First-principles data

GGA-PBEsol predicts that InGaSb₂ in P4/mmm, No. 123 has a B_0 of 60 GPa.
SevenNet-l3i5 (machine-learned potential) gives CoAu₆In₂ in C2/m, No. 12 (remark: doubtful: it relaxed to a cell whose proportions differ from the given one's by over 8%) a B_0 of 108 GPa.
SevenNet-0 (machine-learned potential) gives CoPtCu₂Al₄ in P4mm, No. 99 a B_0 of 138 GPa.
MACE-MPA-0 (machine-learned potential) gives Hf2Pt3Cu3 in Pmmm a B_0 of 182 GPa.